Compound & Symmetry & Functional & Result \\
\hline
RhPtAl2 & Fm-3m & GGA-PBEsol & volume 13.7 Å³/atom \\
ScW2B4 & Immm & GGA-PBEsol & lowest optical phonon at the zone centre (negative if imaginary) 156.4 cm⁻¹; electron-phonon coupling constant λ 0.368; electrons' mean free path at 300 K 11.11 nm \\